Computed values

Calculations on adsorbed CF2C(O)CHC(CF)O on θ-CuAl2(101) with mixed Al/Cu termination with optB88-vdW//rev-vdW-DF2 (remark: the same calculation in rev-vdW-DF2 missed its lab check) yield a formation energy (against H2O(g), CH4(g), HF(g) and H2(g)) of 7.67 eV.

With HSE06 hybrid DFT, we obtain for interstitial H near the interface of Hf0.5Zr0.5O2/SiO2 on Si(001) (2.1 Å into the amorphous SiO2 from interface 2, the first interface of SiO2 with Hf0.5Zr0.5O2, bonded to 1 O at charge +1, bonded to 1 Hf at charge -1, Fermi level at the VBM of Si, against H2 molecules) (remark: one site in one model; not converged with the cell's size; not checked against measurements) a formation energy (charge +1) of 0.10 eV.

With optB88-vdW//rev-vdW-DF2, we obtain for atomic Ta adsorbed on Al-terminated Al3Ta(110) precovered with 17.2 Al per nm² (surface cell area 1.4 nm²) (remark: the same calculation in rev-vdW-DF2 missed its lab check on clean surfaces; the surface itself rearranges; an adsorbed state may be short-lived) a formation energy (against Ta(s)) of 2.01 eV and a change in adsorption energy from the clean surface (positive if weaker) of -0.13 eV.

With optB88-vdW//rev-vdW-DF2, we obtain for SiClCH3 adsorbed on Co/Si-terminated CoSi2(110) (remark: the same calculation in rev-vdW-DF2 missed its lab check) a formation energy (against CH4(g), SiH4(g), HCl(g) and H2(g)) of -1.41 eV.

Calculations on single H atom on the (110) facet of CoAl terminated by both Al and Co, precovered with 6.6 H per square nanometre (surface cell area 0.91 nm²) with optB88-vdW//rev-vdW-DF2 (remark: the same calculation in rev-vdW-DF2 missed its lab check on clean surfaces) yield a formation energy (against H2(g)) of -0.53 eV and a change in adsorption energy from the clean surface (positive if weaker) of 0.15 eV.

With optB88-vdW//rev-vdW-DF2, we obtain for SiH2Cl on Co/Si-terminated CoSi(100) with 3.4 preadsorbed CO per nm² (surface cell area 1.17 nm²) (remark: the same calculation in rev-vdW-DF2 missed its lab check on clean surfaces) a formation energy (against SiH4(g), HCl(g) and H2(g)) of -2.19 eV and a change in adsorption energy from the clean surface (positive if weaker) of -0.07 eV.

With RPBE//rev-vdW-DF2, we obtain for CH3C(O)CC(CH3)O adsorbed on Al/Rh-terminated RhAl(110) precovered with 5.9 O per nm² (1.01 nm² cell) (remark: the same calculation in rev-vdW-DF2 missed its lab check on clean surfaces; the surface itself rearranges) a formation energy (against CH4(g), H2O(g) and H2(g)) of 6.44 eV and a change in adsorption energy from the clean surface (positive if weaker) of 0.05 eV.

With optB88-vdW//rev-vdW-DF2, we obtain for the CH3C(CH2)(CH3)NH2/Co(0001) adsorption system (remark: the same calculation in rev-vdW-DF2 missed its lab check) a formation energy (against CH4(g), NH3(g) and H2(g)) of 2.12 eV.

Calculations on Ni(CH3CH(CH2)CH3)Cl adsorbed on Al-terminated NiAl(100) with r2SCAN+rVV10//rev-vdW-DF2 (remark: the same calculation in rev-vdW-DF2 missed its lab check) yield a formation energy (against Ni(s), CH4(g), HCl(g) and H2(g)) of -0.37 eV.

With HSE06 (relaxed in HSE06), we obtain for F at an interstitial site in low-density amorphous InGaZnO4, ρ = 4.75 g cm⁻³ (site where it relaxes to a fluoride ion in charge state -1, F coordinated to two In atoms at 2.10 and 2.23 Å, EF at the CBM, relative to ½F2) (remark: a learned potential made the glass; not checked against measurements; one site in one model; includes a lasting rearrangement of the glass) a formation energy (charge -1) of -3.92 eV.

Calculations on substitutional N on an O site near the amorphous Al2O3/amorphous InGaZn4O7 interface (0.8 Å into the amorphous Al2O3 from interface 1, at a site bonded to 2 Al + 1 Zn, Fermi level at the VBM of amorphous InGaZn4O7, against N2 molecules and O2 molecules) with r2SCAN meta-GGA (remark: one site in one model; not checked against measurements) yield a formation energy (charge +1) of 5.39 eV, a formation energy (charge 0) of 4.79 eV and a formation energy (charge -1) of 6.19 eV.

With HISS, we obtain for O_i near the a-ZrO2/a-Al2O3 interface (4.9 Å inward from interface 1 in amorphous Al2O3, bonded to 2 Al + 1 O at q = +2 and to 4 Al at q = -2, Fermi level at a-ZrO2 VBM, chemical potentials from O2 molecules) (remark: one site in one model; includes a wider rearrangement of the stack; not converged with the cell's size; not checked against measurements) a formation energy (charge -1) of 3.89 eV.

Calculations on interstitial O near the interface of amorphous Al2O3 on amorphous InGa3Zn2O8 (5.4 Å into the amorphous Al2O3 from interface 1, bonded to 1 Al + 1 O at charge 0, bonded to 3 Al at charge -2, Fermi level at the VBM of amorphous InGa3Zn2O8, against O2 molecules) with HISS (remark: one site in one model; not checked against measurements) yield a formation energy (charge 0) of 0.83 eV, a formation energy (charge -1) of 4.15 eV and a formation energy (charge -2) of 5.80 eV.

Calculations on CH2CH2OH adsorbed on Rh(111) precovered with 9.9 F per nm² (1.01 nm² cell) with r2SCAN+rVV10//rev-vdW-DF2 (remark: the same calculation in rev-vdW-DF2 missed its lab check on clean surfaces; the slab's lower magnetic state isn't used) yield a formation energy (against CH4(g), H2O(g) and H2(g)) of 0.86 eV and a change in adsorption energy from the clean surface (positive if weaker) of -0.52 eV.

With RPBE//rev-vdW-DF2, we obtain for Mo((CH3)3CN)2(N(CH3)2) adsorbed on Si-terminated Mo5Si3(110) (remark: the same calculation in rev-vdW-DF2 missed its lab check) a formation energy (against Mo(s), CH4(g), NH3(g) and H2(g)) of 10.96 eV.

With optB88-vdW//rev-vdW-DF2, we obtain for atomic oxygen adsorbed on molybdenum (110) with iodine preadsorbed at 5.3 atoms/nm² (surface cell area 1.12 nm²) (remark: the same calculation in rev-vdW-DF2 missed its lab check on clean surfaces) a formation energy (against H2O(g) and H2(g)) of -1.56 eV and a change in adsorption energy from the clean surface (positive if weaker) of 0.35 eV.